DFT results

| formula | case | functional | remark | E° vs SHE [V] |
|---|---|---|---|---|
| reduction half-reaction [Mo(OH)$_3$(H$_2$O)$_3$]⁺ + e⁻ → [Mo(OH)$_3$(H$_2$O)$_3$] in water | - | LC-ωPBE-D3(BJ)/SMD//B3LYP-D4 with no outer waters and a literature proton hydration energy | the same calculation in ωB97M-V/SMD missed its lab check; the method's mean absolute error on like measurements is 0.44 V | -0.62 |
| aqueous half-reaction [VO2(OH)2]⁻ + H2O + H⁺ + e⁻ ⇌ [VO(OH)3(H2O)]⁻ | - | ωB97M-V/SMD//B3LYP-D4 with no outer waters | this method missed its lab check; the method's mean absolute error on like measurements is 0.49 V | 0.30 |
| the aqueous half-reaction [Cu(OH)4]⁻ + H2O + H⁺ + e⁻ ⇌ [Cu(OH)3(H2O)2]⁻ | - | ωB97M-V/SMD//B3LYP-D4 with 12 explicit outer waters | the method's mean absolute error on like measurements is 0.19 V | 2.07 |
| aqueous half-reaction [MoOF2(OH)3]²⁻ + H⁺ + e⁻ ⇌ [MoF2(OH)4]²⁻ | - | PBE0-D3(BJ)/SMD//B3LYP-D4 with 12 explicit outer waters | the method's mean absolute error on like measurements is 0.19 V | -0.33 |
| aqueous half-reaction [Pt(OH)2(H2O)4]²⁺ + 2 e⁻ ⇌ [Pt(OH)2(H2O)2] + 2 H2O | - | ωB97M-V/SMD//B3LYP-D4 with no outer waters and a literature proton hydration energy | this method missed its lab check; the method's mean absolute error on like measurements is 0.49 V | 1.31 |
| aqueous half-reaction [Fe(C6H5N3)(H2O)5]³⁺ + e⁻ ⇌ [Fe(C6H5N3)(H2O)5]²⁺ | ligand, in any protonation state: benzotriazole | ωB97M-V/SMD//B3LYP-D4 with 12 explicit outer waters | the method's mean absolute error on like measurements is 0.19 V | 1.07 |
| the aqueous half-reaction [Cu(C2H3N3)(H2O)5]²⁺ + e⁻ ⇌ [Cu(C2H3N3)(H2O)2]⁺ + 3 H2O | ligand, in any protonation state: 1,2,3-triazole | LC-ωPBE-D3(BJ)/SMD//B3LYP-D4 with no outer waters and a literature proton hydration energy | the same calculation in ωB97M-V/SMD missed its lab check; the method's mean absolute error on like measurements is 0.44 V | 0.91 |
| the aqueous half-reaction [SnF(OH)3(H2O)2] + 2 H⁺ + 2 e⁻ ⇌ [SnF(OH)(H2O)2] + 2 H2O | - | ωB97M-V/SMD//B3LYP-D4 with 12 explicit outer waters | the method's mean absolute error on like measurements is 0.19 V | 0.15 |
| aqueous half-reaction [Fe(H3SiO4)(H2O)5]²⁺ + e⁻ ⇌ [Fe(H3SiO4)(H2O)5]⁺ | ligand, in any protonation state: silicate | ωB97M-V/SMD//B3LYP-D4 with 12 explicit outer waters | the method's mean absolute error on like measurements is 0.19 V | 0.72 |
| aqueous half-reaction [CuF(H2O)5]⁺ + e⁻ ⇌ [CuF(H2O)3] + 2 H2O | - | r2SCAN-D4/SMD//B3LYP-D4 with 12 explicit outer waters | the method's mean absolute error on like measurements is 0.30 V | -0.10 |
| aqueous half-reaction [CrCl(H2O)5]²⁺ + e⁻ ⇌ [CrCl(H2O)4]⁺ + H2O | - | r2SCAN-D4/SMD//B3LYP-D4 with no outer waters and a literature proton hydration energy | the same calculation in ωB97M-V/SMD missed its lab check; the method's mean absolute error on like measurements is 0.26 V | -0.24 |
| aqueous half-reaction [WO(OH)2(H2O)3]²⁺ + e⁻ ⇌ [WO(OH)2(H2O)3]⁺ | - | PBE0-D3(BJ)/SMD//B3LYP-D4 with 12 explicit outer waters | the method's mean absolute error on like measurements is 0.19 V | -0.05 |
| aqueous half-reaction [CoF(H2O)5]²⁺ + e⁻ ⇌ [CoF(H2O)5]⁺ | - | LC-ωPBE-D3(BJ)/SMD//B3LYP-D4 with no outer waters and a literature proton hydration energy | the same calculation in ωB97M-V/SMD missed its lab check; the method's mean absolute error on like measurements is 0.44 V | 2.23 |
| aqueous half-reaction [CrCl2(H2O)4]⁺ + e⁻ ⇌ [CrCl2(H2O)3] + H2O | - | ωB97M-V/C-PCM//B3LYP-D4 with no outer waters and a literature proton hydration energy | the same calculation in ωB97M-V/SMD missed its lab check | 0.38 |
| aqueous half-reaction [Fe(NH3)(H2O)5]³⁺ + e⁻ ⇌ [Fe(NH3)(H2O)5]²⁺ | - | ωB97M-V/SMD//B3LYP-D4 with no outer waters and a literature proton hydration energy | this method missed its lab check; the method's mean absolute error on like measurements is 0.49 V | 1.81 |
| the aqueous half-reaction [Cu(C4H5NO4)(H2O)3] + e⁻ ⇌ [Cu(C4H5NO4)(H2O)]⁻ + 2 H2O | ligand, in any protonation state: iminodiacetate | r2SCAN-D4/SMD//B3LYP-D4 with no outer waters and a literature proton hydration energy | the same calculation in ωB97M-V/SMD missed its lab check; the method's mean absolute error on like measurements is 0.26 V | -0.60 |